Within r2SCAN+rVV10, a substrate-free film of 5 cation planes cleaved parallel to (111) from a rhombohedral HfO2 crystal (R3) (indexed on a 5.1 × 5.1 × 5.1 Å cell, with 2 × (O replaced by NH) on each face per 44 Å² cell, faces named by its polarization as cut) (remark: not checked against measurements; the film left that phase as it relaxed, and what it became depends on the search) is found to have a change from the bulk in the spacing between cation layers 1 and 2 (counted from the polarization's positive face) of -3.2 %, a change from the bulk in the spacing between cation layers 2 and 3 (counted from the polarization's positive face) of -2.0 %, a change from the bulk in the spacing between cation layers 3 and 4 (counted from the polarization's positive face) of -2.0 % and a change from the bulk in the spacing between cation layers 4 and 5 (counted from the polarization's positive face) of -3.2 %. Within r2SCAN+rVV10, a Pca2_1 Hf0.5Zr0.5O2 (010) slab in vacuum (6 cation layers) (polar c axis, alternating Hf and Zr planes, 1×2 supercell, clean surfaces) (remark: this method missed its lab check; it may have no barrier to the lower form; only metastable) is found to have a change from the bulk in the spacing between cation layers 1 and 2 (counted from the face with the higher vacuum level) of 7.3 %, a change from the bulk in the spacing between cation layers 2 and 3 (counted from the face with the higher vacuum level) of -3.1 %, a change from the bulk in the spacing between cation layers 3 and 4 (counted from the face with the higher vacuum level) of 3.0 %, a change from the bulk in the spacing between cation layers 4 and 5 (counted from the face with the higher vacuum level) of 0.0 % and a change from the bulk in the spacing between cation layers 5 and 6 (counted from the face with the higher vacuum level) of -3.1 %.